Simulation summary

Compound & Symmetry & System & Theory & Shear modulus G [GPa] & Young's modulus [GPa] \\
\hline
Aurivillius-phase W$_2$Bi$_2$O$_9$ & Pbcn & - & r²SCAN & 52 & 125 \\
LaInSe3 & Pnma & - & r2SCAN+rVV10 & 35.2 & 90.8 \\
tetragonal NiBi$_2$O$_6$ & P4$_2$/mnm & - & r2SCAN+rVV10 & 66 & 174 \\
orthorhombic Ga$_2$Mg$_4$Sr & Cmmm & - & r²SCAN & 29 & 72 \\
tetragonal PtSr$_2$N$_2$ & I4/mmm & - & r²SCAN & 43 & 109 \\
orthorhombic BiAu$_3$Sr$_2$ & Imm2 & - & r²SCAN & 19 & 50 \\
orthorhombic DyAsTe & Pnma & - & r²SCAN & 47 & 116 \\
tetragonal Zn$_3$Ru$_4$Ta & P4/mmm & treated as non-magnetic & r²SCAN & 89.3 & 237 \\